DFT results

At the HSE06 level, In2SeS (No. 164) shows a computed E_g of 1.4 eV.